{"compound": "film of tetragonal HfSiO4(110) on cubic TiN(100)", "method": "r²SCAN+rVV10", "remark": "this method missed its lab check", "out-of-plane static permittivity of the film's bulk crystal": 11.4, "bulk high-frequency dielectric constant of the film material along the film normal": 3.66}